optB88-vdW//r2SCAN+rVV10 gives the reaction O-H* + TaCl5 → O-TaCl4* + HCl at a full inhibitor layer of (dimethylamino)trimethylsilane (bound by SiMe3(NMe2) + H* → SiC3H9* + C2H7N; 0.7 per nm²) on methylated amorphous SiO2 with 2.8 Si-CH3/nm² and 1.4 OH/nm² (model of SiOCH) (A = 1.45 nm² per cell) (remark: not checked against measurements; one patch of a glass that a learned potential made; the slab may have a lower form) an apparent activation energy relative to the separated reactants of 1.32 eV, an activation barrier from the adsorbed state of 2.03 eV, an inhibitor-induced shift in transition-state energy (inhibited minus uninhibited surface, each at its best site) of 1.76 eV, a reaction energy with the products still adsorbed, referenced to the separated reactants of -0.35 eV and a reaction energy between isolated reactants and isolated products of -0.04 eV.